1. wurtzite GaN with Gd on 8.33% of the cation sites, (0001) film at -1% biaxial strain, one quasi-random Ga44Gd4N48 cell, uniform polarization reversal through the layered hexagonal structure: HSE06 on r2SCAN+rVV10 geometries (remark: not checked against measurements) switching barrier Eb 551.2 meV per formula unit
2. polar Pca2₁ ZrO2 containing Be on 6.25% of cation sites together with compensating O-site vacancies on 3.12% of O sites, no applied stress, one quasirandom Zr30Be2O62 supercell, lowest-energy route found for polarity inversion of 32 f.u., path unconstrained: r²SCAN (remark: not checked against measurements) switching barrier Eb 47.4 meV per formula unit
3. boron-doped wurtzite Al0.75Sc0.25N (12.5% of cation sites), unstressed, one Al30Sc12B6N48 SQS, uniform polarity inversion across the flat-layer hexagonal state: r2SCAN+rVV10 (remark: not checked against measurements) switching barrier Eb 179.9 meV per formula unit, total energy change on polarization reversal with the dopant configuration frozen 16.7 meV per formula unit
4. (Zn, V)-codoped w-AlN with Zn on 4.17% and V on 2.08% of cation sites, no applied stress, one quasirandom Al45Zn2VN48 supercell, lowest-energy route found for polarity inversion of 48 f.u., path unconstrained: r2SCAN+rVV10 (remark: not checked against measurements) switching barrier Eb 90.7 meV per formula unit
5. gadolinium-doped wurtzite Al0.83Sc0.17N (8.33% of cation sites), no applied stress, one quasirandom Al36Sc8Gd4N48 supercell, lowest-energy route found for polarity inversion of 48 f.u., path unconstrained: r2SCAN+rVV10 (remark: not checked against measurements) switching barrier Eb 63.4 meV per formula unit
6. (Mg, Hf)-codoped w-AlN with Mg on 25% and Hf on 25% of cation sites, unstressed, one Al24Mg12Hf12N48 SQS, uniform polarity inversion across the flat-layer hexagonal state: GGA-PBEsol (remark: not checked against measurements) switching barrier Eb 19.6 meV per formula unit, total energy change on polarization reversal with the dopant configuration frozen -5.3 meV per formula unit, half of the polarisation reversal 2P_s along the c-axis 98.0 μC/cm²
7. polar Pca2₁ ZrO2 containing Y on 6.25% of cation sites together with compensating O-site vacancies on 1.56% of O sites, film orientation (111), biaxial strain 0%, one Zr30Y2O63 SQS, switching path: uniform, via Pbcm, oxygen through the cation planes: DFT-LDA (remark: not checked against measurements) switching barrier Eb 137.3 meV per formula unit, total energy change on polarization reversal with the dopant configuration frozen 2.2 meV per formula unit, half of the polarisation reversal 2P_s along the c-axis 66.8 μC/cm²
8. wurtzite AlN with Mg on 25% of the cation sites and Ta on 12.5% of the cation sites, (0001) film at +1% biaxial strain, one quasi-random Al30Mg12Ta6N48 cell, lowest unconstrained path found for polarization reversal in 48 formula units: r²SCAN (remark: not checked against measurements) switching barrier Eb 57.0 meV per formula unit
9. gallium-doped wurtzite Al0.67Sc0.33N (16.7% of cation sites), +3% biaxially strained (0001) film, disorder represented by a single Al24Sc16Ga8N48 SQS, concerted polarization flip through the flat-layered hexagonal structure: GGA-PBEsol (remark: not checked against measurements) switching barrier Eb 77.5 meV per formula unit, total energy change on polarization reversal with the dopant configuration frozen 2.9 meV per formula unit
10. Gd–Sc co-doped polar o-phase Hf0.5Zr0.5O2 (Pca2_1) with Gd on 3.12% and Sc on 3.12% of cation sites, compensated by vacancies on 1.56% of O sites, stress-free boundary conditions, one quasirandom Hf15Zr15GdScO63 simulation cell, whole-cell polarization switching that swaps polar and spacer layers: HSE06 on r2SCAN+rVV10 geometries (remark: not checked against measurements; the band's highest image may be no saddle; may be too low, as this method's own top may lie elsewhere; another path to the same state is lower) switching barrier Eb 48.7 meV per formula unit
11. Ti-alloyed polar Pca2₁ ZrO2 with Ti on 6.25% of cation sites, (001) film under 0% biaxial strain, one quasirandom Zr30Ti2O64 supercell, lowest of the unconstrained polarization-reversal paths found, 32 f.u. reversed: HSE06 on r2SCAN+rVV10 geometries (remark: not checked against measurements) switching barrier Eb 23.0 meV per formula unit
12. wurtzite Al0.83Sc0.17N with Y on 8.33% of the cation sites, stress-free, one quasi-random Al36Sc8Y4N48 cell, lowest unconstrained path found for polarization reversal in 48 formula units: r²SCAN (remark: not checked against measurements) switching barrier Eb 59.5 meV per formula unit
13. Ge-alloyed polar Pca2₁ Hf0.5Zr0.5O2 with Ge on 6.25% of cation sites, film orientation (001), biaxial strain 0%, one Hf15Zr15Ge2O64 SQS, switching path: uniform, via Pbcm, oxygen through the cation planes: r²SCAN (remark: not checked against measurements) switching barrier Eb 185.8 meV per formula unit, total energy change on polarization reversal with the dopant configuration frozen 0.2 meV per formula unit, half of the polarisation reversal 2P_s along the c-axis 79.2 μC/cm²
14. indium-doped wurtzite GaN (8.33% of cation sites), unstressed, one Ga44In4N48 SQS, uniform polarity inversion across the flat-layer hexagonal state: r2SCAN+rVV10 (remark: not checked against measurements) switching barrier Eb 472.6 meV per formula unit, total energy change on polarization reversal with the dopant configuration frozen 0.0 meV per formula unit, half of the polarisation reversal 2P_s along the c-axis 131.4 μC/cm²
15. scandium-doped wurtzite AlN (8.33% of cation sites), (0001) film under -2% biaxial strain, one quasirandom Al44Sc4N48 supercell, lowest of the unconstrained polarization-reversal paths found, 48 f.u. reversed: r2SCAN+rVV10 (remark: not checked against measurements) switching barrier Eb 87.1 meV per formula unit
16. (Ca, Si)-codoped w-AlN with Ca on 4.17% and Si on 4.17% of cation sites, unstressed, one Al44Ca2Si2N48 SQS, uniform polarity inversion across the flat-layer hexagonal state: HSE06 on r2SCAN+rVV10 geometries (remark: not checked against measurements) switching barrier Eb 245.7 meV per formula unit
17. Pca21-phase HfO2 with Zr on 25% of cation sites, the Zr dopants taking adjacent cation planes normal to the polar phase's c axis in succession, no applied stress, Hf24Zr8O64 supercell, polarization reversed uniformly by way of the tetragonal phase: r²SCAN (remark: not checked against measurements) switching barrier Eb 72.6 meV per formula unit, total energy change on polarization reversal with the dopant configuration frozen 0.0 meV per formula unit, half of the polarisation reversal 2P_s along the c-axis 52.1 μC/cm²
18. lanthanum-doped wurtzite Al0.75Sc0.25N (16.7% of cation sites), (0001) film under 0% biaxial strain, one quasirandom Al28Sc12La8N48 supercell, lowest of the unconstrained polarization-reversal paths found, 48 f.u. reversed: GGA-PBEsol (remark: not checked against measurements) switching barrier Eb 30.3 meV per formula unit
19. Ta,N-codoped polar orthorhombic ZrO2 (Pca2₁) with Ta on 3.12% of cation sites and N on 1.56% of anion sites, no applied stress, one quasirandom Zr31TaO63N supercell, lowest-energy route found for polarity inversion of 32 f.u., path unconstrained: GGA-PBEsol (remark: not checked against measurements; its saddle is one of uniform reversal) switching barrier Eb 40.6 meV per formula unit
20. polar Pca2₁ HfO2 containing Sr on 3.12% of cation sites together with compensating O-site vacancies on 1.56% of O sites, (111) film with εxx = εyy = -1% in the film plane, one Hf31SrO63 SQS supercell, homogeneous reversal, former spacer layers carrying the polarization afterwards and former polar layers acting as spacers: r²SCAN (remark: not checked against measurements) switching barrier Eb 73.2 meV per formula unit, total energy change on polarization reversal with the dopant configuration frozen 25.8 meV per formula unit, half of the polarisation reversal 2P_s along the c-axis 49.3 μC/cm²
21. Ca-substituted wurtzite GaN, 12.5% on cation sites, with 4.17% of N sites vacant to compensate, unstressed, one Ga42Ca6N46 SQS, uniform polarity inversion across the flat-layer hexagonal state: GGA-PBEsol (remark: not checked against measurements) switching barrier Eb 315.8 meV per formula unit, total energy change on polarization reversal with the dopant configuration frozen -5.5 meV per formula unit, half of the polarisation reversal 2P_s along the c-axis 113.3 μC/cm²
22. wurtzite Al0.83Sc0.17N with Ga on 8.33% of the cation sites, stress-free, one quasi-random Al36Sc8Ga4N48 cell, uniform polarization reversal through the layered hexagonal structure: r²SCAN (remark: not checked against measurements) switching barrier Eb 183.9 meV per formula unit, total energy change on polarization reversal with the dopant configuration frozen 1.6 meV per formula unit
23. polar Pca2₁ ZrO2 containing Ni on 6.25% of cation sites together with compensating O-site vacancies on 3.12% of O sites, no applied stress, one quasirandom Zr30Ni2O62 supercell, lowest-energy route found for polarity inversion of 32 f.u., path unconstrained: HSE06 on r2SCAN+rVV10 geometries (remark: not checked against measurements) switching barrier Eb 18.3 meV per formula unit
24. charge-compensated wurtzite AlN with 2.08% of the cation sites and 2.08% of the N sites vacant, σ = 0, Al47N47 cell, lowest unconstrained +P → −P path found for 48 f.u.: GGA-PBEsol (remark: not checked against measurements) switching barrier Eb 74.0 meV per formula unit